First-principles data

crystal, space group, case, functional, remark, result
monoclinic arsenic triselenide, P2₁/c, "Pt atom occupying an As lattice site (Pt_As), Wyckoff position 4e, coordinated by 3 Se at 2.42 Å on average", HSE06, -, "no-phonon line energy for hole trapping by the defect in charge state -1 1.24 eV; lattice relaxation energy for hole capture by the -1 charge state 0.51 eV; ⟨ħω⟩ (h⁺ capture, initial q = -1) 11 meV; lower-bound Huang-Rhys factor for capture of a hole by the defect with charge -1 48.3; classical hole capture barrier from the configuration coordinate diagram (initial charge -1) 0.26 eV; PL peak position for radiative hole capture by the -1 charge state 0.73 eV"
alpha-cristobalite SiO₂ (101) surface carrying 4.9 × 10¹⁴ single silanols/cm², -, "band of the torsion of OH bonded to Si (one mode per cell) at the reacting site before the step Hf-O-H* + GaMe3 → Hf-O-GaMe2* + CH4 (earlier: HfCl4 binds at O-H and loses Cl as HCl, then H2O replaces the grafted group's Cl with OH, releasing HCl (three times)), 1.6 nm² per periodic cell", PBEsol, not checked against measurements, surface-normal component of the infrared intensity per cell 4.4 km/mol
uncovered (111) face of platinum, -, "surface Pt atom (bonded to H and 9 Pt; 0.1 Å above the adsorbate-free surface's top heavy atom; one of 3 alike) beside the adsorbed product of the step H2O → OH* + H* (H2O dissociates at a bond to H), adsorption density 0.94 nm⁻²", r²SCAN on r²SCAN+rVV10 geometries, the program warned about the relaxation's electronic state; the product may have lower forms, "ground-state Bader charge of Pt -0.02 e; Bader charge on Pt in the core-hole state, including the charge of the hole 0.04 e; range of initial-state Pt 4f7/2 core-level shifts among like atoms (max − min) 0.05 eV"
a-In–Ga–Zn–O with cation ratio In:Ga:Zn = 4:1:1, -, "O atom (neighbours Ga at 1.83 Å (which has 4 O), Zn at 2.02 Å (4 O), In at 2.09 Å (5 O); 2.58 Å from the defect) at an O vacancy (charge +2; the missing O was bonded to 2 In, 1 Ga and 1 Zn; nearest metals Zn at 2.2 Å, Ga at 2.3 Å, In at 2.5 Å, In at 2.5 Å and Ga at 3.2 Å)", r2SCAN, "not checked against measurements; a learned potential made the glass; includes a lasting rearrangement of the glass; without the cell's charged background, about 0.2 eV higher per unit of positive charge; with the core hole its sign may differ", initial-state O 1s core-level binding energy shift relative to the O average in the defect-free film 0.21 eV; initial-state O 1s core-level binding energy shift relative to the same atom in the defect-free structure 0.35 eV
wurtzite gallium nitride, P6₃mc, "Mg-In pair (Mg_Ga–In_Ga), charge -1, Cs symmetry, local vibrational mode: the highest of 3, in a phonon gap", r2SCAN, -, mode kinetic energy fraction on the defect Mg 0.40; largest single-atom fractional contribution to the kinetic energy of the mode among 3 nearby gallium atoms 0.09; normalized kinetic energy distribution (KED) weight of the Ga atom contributing 2nd most to the mode out of 3 nearby 0.09; fractional contribution of a nearby gallium atom to the kinetic energy of the mode (3rd highest of 3 such contributions) 0.04; fraction of the mode's kinetic energy on an N atom 2.02 Å from the defect's Mg (larger fraction of 2 such atoms) 0.04; mode kinetic energy fraction on N at 2.02 Å from the defect Mg atom (lower value of 2 such neighbors) 0.03
fluorinated (-111)-oriented surface of monoclinic-phase HfO₂ with fluorine at 18.3 atoms per square nanometre, -, "one impact of a neutral 5 eV Cl atom, normal incidence, aim point 0.1 Å from the highest-lying Hf, line–atom distances 0.54 Å (F, 1.8 Å above top) and 0.10 Å (Hf, at top), 0 K slab, depth = distance below the highest host atom, negative when above", r²SCAN molecular dynamics, "the total energy wasn't well conserved; one trajectory, not a mean", Ek(slab) after 1.3 fs 0.00 eV; Ek(slab) after 13.3 fs 0.00 eV; Ek(slab) after 25.4 fs 0.02 eV; Ek(slab) after 35.6 fs 0.87 eV; Ek(slab) after 42.8 fs 2.32 eV; Ek(slab) after 72 fs 1.66 eV
W(100) without adsorbates, -, "one impact of a neutral 25 eV He atom, normal incidence, impact line 0.90 Å from a top W atom and 1.31 Å from another W atom 1.5 Å below the top, slab at 0 K", r²SCAN molecular dynamics, "one trajectory, not a mean", final kinetic energy of the remaining atoms after 325 fs 7.36 eV; ΔPE at the last time step (325 fs) 13.70 eV; accumulated damping loss E_damp to the surrounding solid at the last time step (t = 325 fs) 4.19 eV
a-In–Ga–Zn–O with cation ratio In:Ga:Zn = 2:1:3, -, "O atom (neighbours Zn at 1.87 Å (which has 3 O), Zn at 1.98 Å (4 O), Zn at 2.04 Å (4 O), Zn at 2.07 Å (5 O); 2.93 Å from the defect) at an O vacancy (charge +2; the missing O was bonded to 2 Ga and 1 Zn; nearest metals Ga at 1.4 Å, Zn at 2.2 Å, Ga at 2.5 Å, Zn at 2.7 Å and Zn at 2.8 Å)", r2SCAN, such values missed their lab check; a learned potential made the glass; includes a lasting rearrangement of the glass, oxygen-17 quadrupolar coupling C_Q 1.22 MHz; quadrupole asymmetry parameter η 0.48
bare Rh(111), -, "ordered monolayer of the thiol C11H24S (R-SH → RS* + ½ H2, R = undecyl), 5.36 molecules per nm², 1 per cell", optB88-vdW on rev-vdW-DF2 geometries, this kind of calculation missed its lab check; such changes were mostly too negative; noisy by about 0.05 eV, Φ_coated − Φ_uncoated -1.97 eV
a-In–Ga–Zn–O with cation ratio In:Ga:Zn = 2:3:1, -, "In atom (bonded to 5 O; 3.85 Å from the defect) at an O vacancy (charge +2; the missing O was bonded to 1 In, 2 Ga and 1 Zn; nearest metals In at 2.0 Å, Ga at 2.0 Å, Zn at 2.2 Å, Ga at 2.4 Å and Ga at 3.4 Å)", LAK on r²SCAN geometries, "such values missed their lab check, which had only other elements; a learned potential made the glass; includes a lasting rearrangement of the glass", indium-115 quadrupolar coupling C_Q 215 MHz
gas-phase dissociation ScCl2(NMe2)⁺ → ScCl2 + NMe2⁺ (rearranged), -, -, ωB97M-V//ωB97X-D3(BJ), "not checked against measurements; unsure, as CCSD(T) disagrees", E_diss at 0 K 1.34 eV
amorphous In-Ga-O with In:Ga = 1:2, -, "O atom (bonded to 1 In and 2 Ga; 3.40 Å from the defect) at an O vacancy with one H 3.6 Å away (charge -1; as H on metal; the missing O was bonded to 1 In and 2 Ga; the metals nearest to the vacant site are In at 1.5 Å, Ga at 1.7 Å, In at 2.5 Å, Ga at 3.0 Å and Ga at 3.3 Å)", LAK on r²SCAN geometries, "such values missed their lab check; a learned potential made the glass; metals trap two of the electrons, and in HSE06 such forms are almost never as stable as charge +1", oxygen-17 quadrupolar coupling C_Q 5.59 MHz
hydroxylated alpha-phase Al₂O₃ (0001) with 15.3 × 10¹⁴ bridging OH groups per cm², -, "surface O atom (bonded to 2 Al, and to Ta of the adsorbate; accepting an H bond from O; level with the adsorbate-free surface's top heavy atom) beside the adsorbed product of the step O-H* + Ta(NtBu)(NEt2)3 → O-Ta(NtBu)(NEt2)2* + HNEt2, adsorption density 0.73 nm⁻²", HSE06 ΔSCF on r²SCAN+rVV10 geometries, "its lab check passed, but had no case like this; the product may have lower forms", "O 1s core ionization energy (relative to the vacuum level of the surface with no adsorbate, calibrated using one experimental peak) 533.57 eV; O 1s BE shift from the substrate signal -0.58 eV"
wurtzite ZnO, P63mc, "Pt on Zn's site, charge -1, spin 1/2, about Cs symmetry, nucleus: Zn with 4 O at 1.98 to 1.99 Å, 2.85 Å from the atom with the most spin, mean of 2 alike", HSE06, "the sign means little, as η is near 1", quadrupole coupling constant of ⁶⁷Zn 6.28 MHz; η 0.99
interstitial O near the interface of amorphous HfO2 on amorphous Al2O3, -, "5.5 Å into the amorphous Al2O3 from interface 1, bonded to 1 Al + 1 O at charge +1, bonded to 3 Al at charge -2", HSE06, one site in one model; not converged with the cell's size; this method missed its lab check, effective correlation energy U_eff at charge state -1 -0.10 eV
uncovered (0001) face of ruthenium, -, "Cl atom (in Cl4W; bonded to W, and to Ru of the surface; one of 3 alike) of reacted WCl6 (split into Cl4W (on Ru) and 2 × Cl (on Ru)), adsorption density 0.99 nm⁻²", PBEsol ΔSCF on r²SCAN+rVV10 geometries, "its lab check passed, but had no case like this; other products may be lower", BE(Cl 2p3/2) relative to the Fermi edge with single-line experimental calibration 198.93 eV